Computed values

[HSEsol] MgScNiCu (110) (space group F-43m), 6.6 Å thick film: vacuum work function = 3.7 eV
[MACE-MPA-0 (machine-learned potential)] MgYSn2 (space group I4/mmm): Hill shear modulus = 11.62 GPa, aggregate Young's modulus Y (VRH) = 32.29 GPa, single-crystal elastic constant C11 = 54.79 GPa, single-crystal elastic constant C12 = 46.78 GPa, single-crystal elastic constant C13 = 39.47 GPa, single-crystal elastic constant C33 = 78.72 GPa
[DFT-r2SCAN] Ca2SnS2O2 (space group Pbam) (remark: doubtful: the cell and its end members may not have kept one structure): mixing enthalpy with respect to Pbam Ca2SnO4 and Pbam Ca2SnS4 = 212.8 meV atom⁻¹
[PET-OMat-S (machine-learned potential)] BaYZn2Ge2 (space group P-3m1): volume = 24 A^3/atom